Simulation summary

[r2SCAN meta-GGA] Rb2S4Zn3 (#72): static relative permittivity = 9.1
[r2SCAN meta-GGA] TbAl3(BO3)4 (R32): static relative permittivity = 10.4
[r²SCAN+U and HSE06] CrCu2GaO4 (#164): static relative permittivity = 8.8
[r²SCAN and HSE06] EuKNaNbO5 (#129): static relative permittivity = 13.1
[r2SCAN meta-GGA] Ag3SbS3 (P21/c): static relative permittivity = 14.6; vs observed: Ag3SbS3 (pyrargyrite, R3c): static permittivity 27 (300 K)
[r²SCAN and r²SCAN+rVV10] Ga2S2Se2Sr (#66): static relative permittivity = 9.2
[r²SCAN+U and HSE06] MnO4Zr (#13): static relative permittivity = 22.0
[r2SCAN meta-GGA] GaPtTa (#216): static relative permittivity = 23.8
[r2SCAN meta-GGA] CuS3SrY (#11): static relative permittivity = 12.9
[r²SCAN and r²SCAN+rVV10] BaSb (#189): static relative permittivity = 12.5
[r2SCAN meta-GGA] CdN2Si (#122): static relative permittivity = 11.0
[DFT (PBEsol)] monoclinic Gd2O5Si: static relative permittivity = 15.9